DFT results

1. Y2OTe2 (P-6m2): r2SCAN theoretical direct band gap 1.302 eV